Mg4Si2O7(NH2)(OH) in Cm, #8 / r²SCAN+rVV10 / net spin moment 0.0 μB per atom
Ta2O5(CO2) in P21/c, #14 / r²SCAN+rVV10 / net spin moment 0.0 μB per atom